Relaxed structures from a DFT study of Mg on Si's site at the Si core of the 30° Shockley partial in SiC (F-43m)

They can include metastable forms and reference structures, such as a clean host or a free molecule. Learned potentials proposed many of the starting structures, and made any amorphous part.

The defect in the dipole's cell (C288MgSi287, charge -2), relaxed in r2SCAN:
576
Lattice="16.4965 -15.1155 0.7512 15.6266 15.1155 -0.6638 0 0 12.3218" pbc="T T T"
C 9.609 7.231 -0.281
Si 20.342 5.344 -0.165
C 20.322 7.224 -0.171
Si 11.405 7.866 -0.193
Si 22.091 7.859 -0.226
C 11.429 9.746 -0.173
C 16.853 2.195 -0.058
Si 13.273 2.825 -0.095
Si 18.62 2.827 -0.081
C 13.224 4.707 -0.145
C 18.573 4.712 -0.125
Si 15.004 5.338 -0.124
C 14.988 7.221 -0.134
Si 16.766 7.85 -0.128
C 16.774 9.735 -0.103
Si 13.213 10.378 -0.107
Si 18.547 10.361 -0.121
C 18.573 12.246 -0.069
Si 11.667 0.301 0.038
C 13.274 12.262 -0.033
Si 15.058 12.894 -0.016
C 9.974 -0.362 0.114
C 24.108 -2.829 0.245
Si 9.987 -2.252 0.228
Si 20.621 -2.196 0.163
Si 8.251 -4.815 0.367
Si 24.283 -4.661 0.35
C 8.273 -2.994 0.361
C 6.463 -5.391 0.455
Si 4.706 -2.234 0.549
Mg 26.097 -2.165 0.653
C 4.737 -0.337 0.659
Si 3.047 0.317 0.746
C 31.686 -0.322 0.85
Si 29.919 0.307 0.907
C 3.238 2.21 0.915
C 26.34 -0.096 1.022
Si 5.057 2.822 0.973
Si 26.525 2.88 1.149
C 5.098 4.713 1.055
C 26.544 4.768 1.176
Si 6.905 5.326 1.184
Si 8.712 7.897 1.227
C 7.369 -0.501 1.26
C 8.785 2.146 1.315
C 24.733 2.381 1.276
C 10.526 4.702 1.323
Si 22.996 5.387 1.292
C 22.982 7.258 1.298
Si 10.565 2.813 1.38
Si 21.276 2.841 1.402
C 15.904 4.708 1.424
C 21.235 4.728 1.366
Si 12.315 5.337 1.377
Si 17.679 5.338 1.415
C 12.307 7.22 1.361
C 17.659 7.221 1.407
Si 19.432 7.849 1.38
Si 14.091 7.855 1.404
C 14.11 9.74 1.433
C 19.432 9.73 1.4
Si 15.89 10.371 1.449
C 23.093 -0.301 1.484
Si 19.604 0.315 1.546
C 14.181 2.192 1.469
C 19.515 2.203 1.463
Si 15.953 2.824 1.47
C 15.941 12.26 1.512
Si 17.719 12.893 1.498
C 12.523 -0.325 1.616
C 17.842 -0.319 1.578
Si 9 0.271 1.569
Si 14.28 0.308 1.579
Si 24.746 0.549 1.6
C 14.401 -12.9 1.7
Si 16.179 -12.276 1.676
C 16.23 -10.382 1.733
Si 18.014 -9.757 1.742
Si 16.216 -4.72 1.735
C 16.165 -2.835 1.684
Si 12.607 -2.21 1.704
Si 17.937 -2.205 1.678
Si 23.316 -2.171 1.726
Si 12.687 -9.738 1.784
C 12.688 -7.853 1.799
C 18.027 -7.866 1.763
Si 14.462 -7.232 1.766
Si 19.816 -7.239 1.794
C 14.441 -5.347 1.751
C 19.8 -5.35 1.774
Si 10.885 -4.734 1.816
Si 21.592 -4.71 1.812
C 10.853 -2.852 1.78
C 21.519 -2.821 1.761
Si 7.358 -2.303 1.841
C 23.416 -7.884 1.91
Si 9.134 -7.248 1.899
C 9.122 -5.378 1.91
C 25.221 -5.314 1.941
Si 5.575 -4.764 2.01
C 5.591 -2.892 2.038
Si 27.044 -4.686 2.114
Si 5.797 0.275 2.115
C 27.178 -2.875 2.326
Si 28.884 -2.229 2.292
C 2.193 -0.326 2.28
Si 0.44 0.312 2.331
C 29.04 -0.315 2.435
Si 27.302 0.357 2.512
C 5.989 2.154 2.504
C 27.395 2.264 2.678
Si 25.66 5.386 2.737
Si 7.816 2.749 2.777
Si 23.889 2.954 2.835
C 7.814 4.665 2.762
C 23.873 4.811 2.827
Si 9.607 5.328 2.834
C 9.609 7.23 2.799
C 22.161 2.227 2.945
C 13.221 4.702 2.935
Si 20.344 5.347 2.914
C 14.99 7.22 2.946
C 20.324 7.229 2.909
Si 11.409 7.854 2.891
Si 22.094 7.867 2.854
C 11.433 9.726 2.918
Si 22.235 0.327 3.033
C 11.483 2.183 2.963
C 16.856 2.196 3.021
Si 13.267 2.819 2.987
Si 18.621 2.829 2.998
C 18.575 4.714 2.955
Si 15.003 5.335 2.957
Si 16.769 7.851 2.952
C 16.782 9.739 2.977
Si 13.218 10.375 2.978
Si 18.558 10.367 2.958
C 18.606 12.258 3.009
C 15.19 -0.322 3.123
C 20.485 -0.308 3.114
Si 11.584 0.303 3.131
Si 16.946 0.31 3.105
C 13.303 12.265 3.069
Si 15.07 12.894 3.077
C 17.061 -12.904 3.204
Si 18.854 -12.275 3.213
C 13.507 -2.84 3.243
C 18.839 -2.832 3.246
Si 15.269 -2.207 3.212
C 9.79 -0.342 3.214
Si 13.532 -12.256 3.265
C 13.573 -10.364 3.309
C 18.906 -10.383 3.283
Si 20.702 -9.76 3.335
Si 15.347 -9.747 3.283
C 15.354 -7.857 3.302
C 20.72 -7.864 3.349
Si 17.134 -7.233 3.299
C 11.783 -5.356 3.342
C 17.115 -5.346 3.284
Si 13.549 -4.723 3.292
Si 18.898 -4.718 3.297
Si 9.942 -2.218 3.313
Si 20.619 -2.195 3.255
C 10.03 -7.862 3.413
Si 11.8 -7.235 3.352
Si 22.519 -7.23 3.42
C 22.521 -5.326 3.384
Si 24.328 -4.661 3.441
C 24.338 -2.744 3.379
C 6.455 -5.373 3.535
Si 8.216 -4.735 3.454
C 8.179 -2.816 3.452
Si 4.768 -2.243 3.625
Si 26.224 -2.19 3.716
C 4.95 -0.349 3.716
Si 3.146 0.303 3.809
C 31.665 -0.322 3.939
Si 29.908 0.315 3.992
Si 24.778 0.531 3.961
C 3.262 2.199 3.988
Si 5.072 2.812 4.046
C 26.425 -0.303 4.059
C 5.105 4.71 4.128
Si 26.542 2.911 4.234
C 26.547 4.783 4.262
Si 6.907 5.325 4.26
Si 8.712 7.883 4.309
C 8.751 2.127 4.414
C 24.782 2.353 4.353
C 10.518 4.691 4.406
C 21.232 4.73 4.448
Si 22.992 5.394 4.38
C 12.309 7.209 4.444
C 22.979 7.262 4.381
C 14.183 2.191 4.546
C 19.51 2.205 4.545
Si 10.552 2.798 4.467
Si 15.954 2.823 4.549
Si 21.27 2.844 4.485
C 15.905 4.707 4.504
Si 12.314 5.326 4.46
Si 17.679 5.337 4.495
C 17.659 7.22 4.487
Si 14.094 7.848 4.484
Si 19.432 7.847 4.461
C 14.115 9.734 4.513
C 19.431 9.727 4.484
Si 15.896 10.368 4.529
C 23.194 -0.271 4.594
Si 14.283 0.307 4.64
Si 19.592 0.318 4.635
C 15.955 12.257 4.592
Si 17.73 12.894 4.574
C 12.53 -0.329 4.664
C 17.834 -0.318 4.663
C 14.402 -12.898 4.784
Si 16.18 -12.272 4.758
C 16.23 -10.378 4.814
Si 18.015 -9.751 4.823
C 18.031 -7.86 4.843
Si 14.463 -7.23 4.848
C 14.442 -5.345 4.835
Si 16.216 -4.719 4.817
C 10.853 -2.857 4.835
C 16.164 -2.834 4.768
C 21.571 -2.807 4.83
Si 12.606 -2.213 4.771
Si 17.934 -2.204 4.761
Si 23.376 -2.141 4.845
Si 8.928 0.264 4.822
Si 12.692 -9.732 4.866
C 12.69 -7.85 4.883
Si 19.822 -7.232 4.875
C 19.812 -5.34 4.854
Si 10.886 -4.737 4.883
Si 21.608 -4.7 4.896
C 23.417 -7.883 4.989
Si 9.133 -7.249 4.961
C 9.123 -5.381 4.956
C 25.222 -5.326 5.031
Si 5.573 -4.769 5.102
Si 7.336 -2.296 5.103
Si 27.033 -4.72 5.187
C 5.58 -2.901 5.151
C 27.066 -2.828 5.302
C 2.208 -0.324 5.326
Si 28.884 -2.214 5.356
Si 0.451 0.313 5.389
Si 5.721 0.292 5.368
C 29.01 -0.313 5.529
Si 27.248 0.335 5.612
C 5.957 2.179 5.602
C 7.34 -0.489 5.682
C 27.38 2.235 5.745
C 7.808 4.673 5.843
Si 25.654 5.39 5.819
Si 7.797 2.763 5.868
Si 23.899 2.905 5.901
C 23.877 4.782 5.898
Si 9.606 5.327 5.916
C 9.61 7.228 5.88
Si 22.09 7.86 5.937
C 11.499 2.183 6.041
C 22.16 2.226 6.018
C 13.227 4.7 6.014
C 18.572 4.713 6.037
Si 15.005 5.334 6.037
Si 20.341 5.345 5.996
C 14.992 7.217 6.027
C 20.321 7.225 5.991
Si 16.769 7.848 6.033
Si 11.41 7.853 5.966
C 11.43 9.742 5.986
Si 18.551 10.361 6.04
Si 22.262 0.338 6.101
C 16.852 2.195 6.103
Si 13.274 2.821 6.065
Si 18.618 2.828 6.079
C 16.779 9.733 6.058
Si 13.223 10.369 6.053
C 18.581 12.246 6.093
C 13.279 12.259 6.129
Si 15.072 12.894 6.148
C 15.171 -0.321 6.206
C 20.5 -0.304 6.177
Si 11.666 0.3 6.199
Si 16.935 0.31 6.186
C 17.067 -12.904 6.28
Si 13.528 -12.27 6.344
Si 18.86 -12.276 6.289
C 13.494 -2.836 6.324
C 18.852 -2.83 6.319
Si 15.259 -2.206 6.292
Si 20.636 -2.19 6.328
C 9.974 -0.363 6.274
C 13.567 -10.375 6.39
C 18.907 -10.384 6.358
Si 15.345 -9.751 6.364
Si 20.704 -9.765 6.412
C 15.354 -7.861 6.383
C 20.721 -7.868 6.429
Si 11.794 -7.232 6.433
Si 17.135 -7.235 6.38
C 11.773 -5.349 6.423
C 17.118 -5.347 6.364
Si 13.543 -4.721 6.373
Si 18.902 -4.717 6.377
Si 9.986 -2.252 6.389
C 10.019 -7.849 6.496
Si 22.518 -7.236 6.503
C 22.519 -5.332 6.468
Si 8.251 -4.815 6.529
Si 24.321 -4.676 6.534
C 8.273 -2.994 6.522
C 24.32 -2.758 6.478
C 6.462 -5.39 6.617
Si 4.71 -2.234 6.71
Si 26.158 -2.177 6.813
C 4.738 -0.337 6.821
Si 3.049 0.318 6.908
C 31.687 -0.323 7.011
C 26.306 -0.285 7.129
Si 29.925 0.311 7.067
C 3.239 2.21 7.076
Si 5.058 2.822 7.134
C 5.098 4.714 7.216
Si 26.524 2.888 7.307
C 26.542 4.767 7.336
Si 6.904 5.323 7.345
C 7.369 -0.502 7.421
C 24.751 2.347 7.427
Si 8.711 7.877 7.394
C 8.785 2.145 7.475
Si 10.565 2.811 7.541
C 10.526 4.698 7.484
C 21.233 4.728 7.528
Si 12.317 5.329 7.535
Si 22.994 5.385 7.453
C 12.311 7.209 7.515
C 22.981 7.256 7.46
Si 19.432 7.849 7.542
C 23.085 -0.311 7.649
C 14.18 2.191 7.631
C 19.513 2.204 7.623
Si 15.952 2.823 7.632
Si 21.273 2.841 7.563
C 15.904 4.707 7.586
Si 17.678 5.337 7.577
C 17.659 7.221 7.569
Si 14.094 7.849 7.563
C 14.115 9.735 7.59
C 19.433 9.73 7.562
Si 15.895 10.367 7.608
C 17.839 -0.319 7.737
Si 9.001 0.271 7.73
Si 14.279 0.308 7.74
Si 19.599 0.317 7.706
C 15.95 12.257 7.669
Si 17.725 12.892 7.658
Si 16.184 -12.276 7.837
C 16.163 -2.835 7.841
Si 17.934 -2.206 7.834
C 12.523 -0.326 7.777
Si 24.729 0.522 7.763
C 14.404 -12.903 7.861
C 16.23 -10.383 7.894
Si 18.015 -9.756 7.903
Si 12.687 -9.741 7.945
C 18.029 -7.865 7.923
Si 14.461 -7.234 7.926
C 14.44 -5.348 7.911
C 19.806 -5.348 7.934
Si 16.215 -4.721 7.894
C 10.852 -2.852 7.941
C 21.548 -2.823 7.91
Si 12.606 -2.21 7.865
Si 23.34 -2.166 7.939
C 12.687 -7.856 7.96
Si 19.819 -7.238 7.956
Si 10.884 -4.735 7.978
Si 21.598 -4.71 7.98
Si 7.359 -2.303 8.003
C 23.415 -7.886 8.072
Si 9.132 -7.247 8.061
C 9.121 -5.377 8.072
C 25.22 -5.333 8.112
Si 5.575 -4.763 8.172
C 5.593 -2.892 8.2
Si 27.033 -4.728 8.267
C 27.064 -2.836 8.328
Si 5.798 0.275 8.277
Si 28.884 -2.226 8.431
C 2.193 -0.327 8.441
Si 0.44 0.311 8.494
C 29.03 -0.325 8.587
Si 27.29 0.312 8.689
C 5.989 2.153 8.665
C 27.378 2.223 8.815
Si 7.815 2.747 8.938
C 7.812 4.662 8.922
Si 25.658 5.383 8.898
Si 23.892 2.938 8.997
C 23.874 4.798 8.981
Si 9.607 5.323 8.996
C 9.609 7.221 8.96
Si 11.409 7.845 9.039
Si 22.093 7.867 9.015
C 11.482 2.182 9.125
C 22.16 2.222 9.102
Si 13.266 2.818 9.149
C 13.221 4.702 9.097
C 18.574 4.713 9.116
Si 15.003 5.335 9.118
Si 20.343 5.347 9.075
C 14.989 7.22 9.108
C 20.323 7.229 9.07
Si 16.768 7.851 9.114
C 11.433 9.713 9.051
C 16.781 9.738 9.139
Si 13.215 10.37 9.131
Si 18.558 10.366 9.12
Si 22.223 0.323 9.202
C 16.855 2.195 9.182
Si 18.62 2.828 9.159
C 13.291 12.26 9.2
C 18.606 12.258 9.171
Si 15.063 12.891 9.223
C 15.188 -0.323 9.284
C 20.476 -0.313 9.27
Si 11.584 0.303 9.292
Si 16.944 0.309 9.265
C 17.062 -12.906 9.365
Si 13.527 -12.274 9.422
Si 18.854 -12.277 9.375
C 18.904 -10.385 9.444
Si 15.342 -9.754 9.444
C 17.111 -5.35 9.443
C 13.506 -2.841 9.403
C 18.831 -2.836 9.393
Si 15.267 -2.208 9.372
Si 20.608 -2.202 9.407
C 9.79 -0.343 9.376
C 13.564 -10.378 9.469
Si 20.7 -9.763 9.497
C 15.35 -7.863 9.462
C 20.717 -7.868 9.511
Si 11.798 -7.237 9.512
Si 17.131 -7.238 9.46
C 11.782 -5.357 9.502
C 22.515 -5.333 9.548
Si 13.548 -4.725 9.453
Si 18.894 -4.722 9.456
Si 9.942 -2.218 9.474
C 10.028 -7.864 9.573
Si 22.516 -7.236 9.586
Si 8.216 -4.735 9.616
Si 24.32 -4.674 9.618
C 8.179 -2.817 9.614
C 24.318 -2.755 9.55
C 6.455 -5.373 9.697
Si 4.768 -2.243 9.787
Si 26.204 -2.214 9.904
C 4.949 -0.349 9.877
Si 3.145 0.302 9.97
C 31.658 -0.325 10.095
Si 24.772 0.508 10.133
C 3.261 2.196 10.15
C 26.417 -0.324 10.234
Si 29.899 0.306 10.165
Si 5.071 2.81 10.207
C 5.102 4.706 10.289
Si 26.539 2.898 10.392
C 26.545 4.774 10.415
Si 6.905 5.321 10.421
C 24.779 2.335 10.515
Si 22.992 5.39 10.538
C 22.98 7.259 10.538
Si 8.708 7.883 10.472
C 8.75 2.127 10.575
Si 10.552 2.799 10.629
Si 21.269 2.842 10.646
C 10.518 4.691 10.568
C 21.232 4.729 10.607
Si 12.311 5.331 10.62
C 12.304 7.216 10.602
C 17.658 7.22 10.649
Si 19.431 7.847 10.623
Si 14.09 7.852 10.644
C 19.429 9.727 10.646
C 23.179 -0.286 10.748
C 14.183 2.192 10.708
C 19.51 2.203 10.704
Si 15.954 2.823 10.711
C 15.905 4.708 10.666
Si 17.678 5.337 10.657
C 14.109 9.737 10.671
Si 15.89 10.369 10.688
C 15.943 12.258 10.747
Si 17.721 12.893 10.732
C 12.53 -0.328 10.825
C 17.832 -0.32 10.823
Si 14.283 0.308 10.802
Si 19.59 0.315 10.796
C 14.397 -12.905 10.941
Si 16.176 -12.276 10.918
C 16.162 -2.836 10.926
Si 12.607 -2.213 10.932
Si 17.933 -2.207 10.918
C 16.226 -10.383 10.975
Si 18.011 -9.755 10.984
Si 12.689 -9.738 11.027
C 12.688 -7.854 11.042
C 18.025 -7.866 11.003
Si 14.461 -7.233 11.009
Si 19.814 -7.239 11.037
C 14.44 -5.348 10.995
C 19.798 -5.35 11.013
Si 10.886 -4.738 11.044
Si 16.214 -4.722 10.977
C 10.853 -2.857 10.996
C 21.517 -2.816 10.963
Si 23.32 -2.179 11.019
Si 8.927 0.264 10.983
Si 9.133 -7.251 11.122
C 9.123 -5.382 11.117
Si 21.59 -4.708 11.059
C 23.413 -7.892 11.151
C 25.217 -5.338 11.187
Si 5.572 -4.769 11.264
Si 27.04 -4.72 11.331
C 5.579 -2.901 11.313
C 27.145 -2.912 11.304
Si 7.336 -2.296 11.264
Si 28.85 -2.236 11.504
C 2.204 -0.325 11.485
Si 0.446 0.31 11.549
Si 5.72 0.292 11.529
C 29.004 -0.322 11.69
C 7.34 -0.489 11.843
Si 27.241 0.336 11.812
C 5.956 2.178 11.763
C 27.388 2.251 11.89
Si 7.797 2.764 12.029
C 7.808 4.673 12.005
Si 25.656 5.385 11.979
Si 23.895 2.908 12.066
C 23.877 4.785 12.053
Si 9.605 5.331 12.078
C 11.499 2.184 12.203
C 22.157 2.225 12.176
C 20.498 -0.306 12.337
Si 16.936 0.308 12.348
Si 22.264 0.335 12.262
C 17.063 -12.907 12.44
Si 18.856 -12.28 12.449
C 15.172 -0.321 12.368
Si 13.526 -12.265 12.502
C 18.903 -10.39 12.518
Si 15.344 -9.75 12.526
C 15.352 -7.861 12.544
Si 17.132 -7.236 12.541
C 17.114 -5.349 12.525
Si 13.544 -4.721 12.534
Si 18.896 -4.72 12.537
C 13.496 -2.836 12.485
C 18.84 -2.833 12.479
Si 15.262 -2.207 12.454
C 13.569 -10.37 12.551
Si 20.698 -9.771 12.573
C 20.71 -7.881 12.589
Si 11.795 -7.232 12.594
C 22.491 -5.365 12.625
C 11.773 -5.35 12.584
C 10.021 -7.851 12.655
Si 22.504 -7.247 12.662
